First-principles data

## monoclinic ScSbSe2Te [#8], two-dimensional structure, thickness of 2 layers
r2SCAN+D3(BJ) results
remark: doubtful
ionization energy: 4.75 eV

## Ba2NiN2 [I4/mmm], (001) surface, 18.9 Å film
DFT-r2SCAN results
ionization energy: 1.59 eV